Computed values

Q: What does DFT-HSE06 give for Ag2GaBSe4 [I-4]?
A: The calculated band gap is 1.95 eV.

Task: estimate the MS0 result for HfSc2MgO6 [No. 146].
Answer: volume 11.6 Å³/atom